Calculated properties

amorphous Al0.5Si0.35La0.15O1.198N0.318 was studied in DFT-HSE06 (remark: a learned potential made the glass), where its computed energy gap including band tails equals 4.45 eV.
Within r2SCAN with HSE06's shift, amorphous La52Nb33Hf15 oxide (remark: a learned potential made the glass) is found to have a computed optical gap E_opt from Tauc extrapolation of 4.64 eV and a refractive index (633 nm) of 2.082.
Within r2SCAN+rVV10, amorphous (HfO2)0.588(Nb2O5)0.19(La2O3)0.118(SiO2)0.105 (remark: a learned potential made the glass) is found to have a ρ of 6.855 g cm⁻³, a tensile modulus of 102 GPa, an average coordination number of the cations of 6.24, an average distance between bonded atoms of 2.139 angstrom and a formation energy per atom of -3.42 eV/atom.
Within r2SCAN+rVV10, amorphous (SiO2)0.844(P2O5)0.087(Al2O3)0.069 (remark: a learned potential made the glass) is found to have a ρ of 2.310 g cm⁻³, a tensile modulus of 68.5 GPa, an average coordination number of the cations of 4.03, an average distance between bonded atoms of 1.624 angstrom and a formation energy per atom of -2.88 eV/atom.
amorphous Fe70Ni11B19 (at.%) was studied in DFT-r2SCAN (remark: a learned potential made the glass), where its ρ equals 7.495 g cm⁻³, its CN_avg equals 12.3, its average distance between bonded atoms equals 2.476 angstrom and its formation energy per atom equals 0.0166 eV/atom.
amorphous Si0.78Zr0.22O1.24N0.507 was studied in DFT-r2SCAN (remark: a learned potential made the glass), where its dielectric constant κ (static) equals 8.40.
amorphous Fe69P20Ta11 was studied in DFT-r2SCAN (remark: a learned potential made the glass), where its ρ equals 8.628 g cm⁻³, its CN_avg equals 12.3, its average distance between bonded atoms equals 2.610 angstrom and its formation energy per atom equals -0.140 eV/atom.
Within DFT-r2SCAN, amorphous Zr0.66La0.28Al0.06O0.896N0.623 (remark: a learned potential made the glass) is found to have a dielectric constant κ (static) of 25.3.
amorphous (SiO2)0.844(B2O3)0.11(Al2O3)0.046 was studied in r2SCAN with HSE06's shift (remark: a learned potential made the glass), where its computed optical gap E_opt from Tauc extrapolation equals 7.80 eV and its refractive index (633 nm) equals 1.475.
amorphous Hf0.67Mg0.33O1.364N0.204 was studied in r2SCAN with HSE06's shift (remark: a learned potential made the glass), where its computed optical gap E_opt from Tauc extrapolation equals 4.32 eV and its refractive index (633 nm) equals 2.092.
amorphous (Ta2O5)0.818(PbO)0.182 was studied in r2SCAN with HSE06's shift (remark: a learned potential made the glass), where its computed optical gap E_opt from Tauc extrapolation equals 4.49 eV and its refractive index (633 nm) equals 2.096.
amorphous Si0.58B0.42O0.768N0.681 was studied in r2SCAN+rVV10 (remark: a learned potential made the glass), where its ρ equals 2.380 g cm⁻³, its tensile modulus equals 110 GPa, its average coordination number of the cations equals 3.57, its average distance between bonded atoms equals 1.596 angstrom and its formation energy per atom equals -1.84 eV/atom.